Simulation summary

compound & space group & case & theory & result \\
\hline
SrNb$_6$O$_{16}$ & Cm, monoclinic & - & DFT (r2SCAN) & shear modulus 74 GPa; Young's modulus 191 GPa \\
Ca$_2$Al$_2$S$_5$ & C2/c, monoclinic & - & hybrid DFT (HSE06) & net moment 0.0 μB/atom \\
MnGe$_2$O$_6$ & P4$_2$/mnm, tetragonal & - & DFT (r2SCAN) & largest atomic moment 2.48 μB; magnetisation 0.00 T; lead of parallel spins over the best other order -1 meV per magnetic atom \\
Ru$_2$AlSi(101) & P4/mmm, tetragonal & - & DFT (r2SCAN) & work function 4.8 eV \\
KH$_{11}$C$_6$O$_2$ & P$\bar{1}$, triclinic & - & HSE06+D3 & volume 10 Å³/atom \\
V$_4$Mo$_3$Tc(213) & I4/mmm, tetragonal & - & DFT (r2SCAN) & surface energy 3.3 J/m2 \\
trigonal hafnium molybdate & P$\bar{3}$1c, trigonal & - & derived from the study of a defect (r2SCAN+rVV10, against HSE06's band edges), and from the study of self-trapping (r2SCAN+rVV10, with the carrier's self-interaction removed) & cost of replacing a hole by a proton -1.60 eV \\
RbNbO$_3$ (rubidium niobate) & P4mm, tetragonal & - & r2SCAN+rVV10 & energy of formation -2.8 eV/atom \\
Th$_3$Te & P4/nmm, tetragonal & - & DFT (r2SCAN) & energy of formation -0.5 eV/atom \\
Tl$_8$Ru$_8$O$_{27}$ & P$\bar{4}$m2, tetragonal & neutral vacancy on the O sublattice & DFT (r2SCAN) & change of the net moment by a vacancy 0.00 μB \\
Zr$_5$Pt$_2$In$_4$ & Pnma, orthorhombic & - & DFT (r2SCAN) & net moment 0.0 μB/atom \\
KMgBi & P4/nmm, tetragonal & - & DFT (r2SCAN) & energy of formation -0.6 eV/atom \\
In$_4$AlN$_5$ & P2$_1$, monoclinic & - & DFT (r2SCAN) & bulk modulus 153 GPa \\
Sr$_3$P$_2$H$_4$ & C2/m, monoclinic & - & QSGW with the vertex & band gap by QSGW with the vertex 2.44 eV; least direct gap by QSGW with the vertex 3.31 eV \\
CaScAl$_3$O$_7$ & P$\bar{1}$, triclinic & - & HSEsol & computed least direct gap 6.24 eV; density 2.92 g/cm³; energy above competing phases 73 meV/atom \\
TlCo$_3$S$_5$ & P2$_1$/m, monoclinic & - & r2SCAN+rVV10 & volume 17 Å³/atom \\